First-principles data

1. monoclinic SnS in P21/m, Te replacing S, 1 out of 16: PET-MAD-S 1.6 (machine-learned potential) (remark: doubtful: it includes the strain energy of another functional's geometry) substitution energy 0.70 eV
2. tetragonal CdZn3O4 in I-42m, Sb replacing Cd, 1 out of 4: LDA substitution energy 1.48 eV
3. cubic ZnO in F-43m, Pd replacing Zn, 1 out of 16: AM05 substitution energy 4.35 eV
4. tetragonal Cs2CaI4 in I4/mmm, Se replacing I (2-fold site), 1 out of 20: PBEsol (remark: doubtful: the cell's symmetry or starting geometry may have kept it from a lower structure) substitution energy 2.51 eV
5. hexagonal MgPtSn in P-62m, Al replacing Pt (next to 3 Mg and 6 Sn), 1 out of 9: HSE06 (remark: doubtful) substitution energy 2.50 eV
6. α-B in R-3m, Co substituting for B (7-fold site), 1 in 48: r2SCAN substitution energy 1.32 eV
7. Pt7Cu in Fm-3m, Ga substituting for Cu, 1 in 4: HSE06 (remark: doubtful) substitution energy -1.56 eV
8. monoclinic V4SiSb2 in C2/c, Ga replacing Si, 1 out of 4: vdW-DF2 (remark: doubtful: it includes the strain energy of another functional's geometry) substitution energy 1.07 eV
9. AgNb3O8 in Cm, As substituting for O (site 7 of 8), 1 in 24: PBEsol substitution energy 6.50 eV
10. Y2AuZn7 in C222, Al substituting for Zn (site 2 of 5), 1 in 21: r2SCAN+rVV10 substitution energy -0.29 eV
11. hexagonal Zr5InPb3 in P63/mcm, Mo replacing Zr (7-fold site), 1 out of 20: SevenNet-0 (machine-learned potential) substitution energy 1.95 eV
12. tetragonal Ti3B2 in P4/mbm, vanadium replacing Ti (12-fold site), 1 out of 18: r2SCAN substitution energy -0.26 eV
13. cubic Nb6RuAu in Pm-3, Ag replacing Au, 1 out of 4: r2SCAN substitution energy 1.33 eV
14. body-centered cubic Au, Be substitutional, 1 out of 32: r2SCAN substitution energy 0.36 eV
15. monoclinic HfTiS2Se2 in C2/m, P replacing S, 1 out of 12: SG4 (remark: doubtful: it includes the strain energy of another functional's geometry) substitution energy 2.14 eV
16. NbMo2SiC4 in P3m1, Ge substituting for C (next to 3 Nb and 1 Si), 1 in 16: OFR2 (remark: doubtful: it includes the strain energy of another functional's geometry) substitution energy 1.98 eV
17. stannite Cu2ZnGeS4 in I-42m, O replacing S, 1 out of 16: r2SCAN+rVV10 substitution energy -0.58 eV
18. monoclinic Ru3CuAl6 in C2, Fe replacing Cu, 1 out of 4: r2SCAN substitution energy -0.26 eV
19. Ag2SiTe3 in Cm, Hg substituting for Ag, 1 in 12: r2SCAN+rVV10+SOC (remark: doubtful: it includes the strain energy of another functional's geometry) substitution energy 0.59 eV
20. stannite-type Ag2ZnSnS4, Pt replacing Sn, 1 out of 4: PET-OMat-S (machine-learned potential) substitution energy 2.10 eV
21. tetragonal Ti2Rh in I4/mmm, Mn replacing Ti, 1 out of 18: HSE06 substitution energy 0.90 eV
22. SrCdSbBr in R-3m, As substituting for Sb, 1 in 8: LDA (remark: doubtful: it includes the strain energy of another functional's geometry) substitution energy -0.23 eV
23. monoclinic RuIr3 in C2/m, In replacing Ir (site 3 of 3), 1 out of 24: SevenNet-l3i5 (machine-learned potential) substitution energy 0.67 eV
24. triclinic In4NP2As in P1, Pb replacing In (site 3 of 4), 1 out of 16: SevenNet-l3i5 (machine-learned potential) substitution energy 0.25 eV
25. rutile-type CaCl2, Y replacing Ca, 1 out of 8: HSE06 substitution energy 1.88 eV
26. HfGeO4 in I41/a, W substituting for Ge, 1 in 4: PBEsol substitution energy 1.31 eV
27. tetragonal BaLa2ZnO5 in I4/mcm, Cd replacing Zn, 1 out of 4: HSE06 (remark: doubtful: it includes the strain energy of another functional's geometry) substitution energy 1.72 eV
28. B2 CoFe, Ir replacing Co, 1 out of 16: r2SCAN substitution energy 0.19 eV
29. perovskite ZnGeO3 in Pnma, Si replacing Ge, 1 out of 8: r2SCAN+D3(BJ)-ATM substitution energy -2.82 eV
30. trigonal TaSi2 in P3112, Ga replacing Ta, 1 out of 9: PET-MAD-S 1.6 (machine-learned potential) substitution energy 4.03 eV
31. TaTi3C4 in Pm-3m, Ge substituting for C (next to 2 Ta and 4 Ti), 1 in 16: r2SCAN+SOC (remark: doubtful) substitution energy 4.27 eV
32. orthorhombic BaSc2Te4 in Cmcm, Zr replacing Sc, 1 out of 8: PBEsol (remark: doubtful: it relaxed to a cell whose proportions differ from the given one's by over 8%) substitution energy 0.96 eV